Computed values

With r²SCAN, we obtain for zinc(II) oxide in No. 186 (hexagonal wurtzite, compressive loading parallel to [2-1-10], cell otherwise free to deform) a bond distance r_Zn–O (bond stretched most by the load, compressive strain 0%) of 1.973 Å, a bond distance r_Zn–O (bond stretched most by the load, compressive strain 0.8%) of 1.971 Å, a bond distance r_Zn–O (bond stretched most by the load, compressive strain 2%) of 1.970 Å, a bond distance r_Zn–O (bond stretched most by the load, compressive strain 4%) of 1.967 Å, a bond distance r_Zn–O (bond stretched most by the load, compressive strain 6%) of 1.965 Å and a bond distance r_Zn–O (bond stretched most by the load, compressive strain 8%) of 1.964 Å.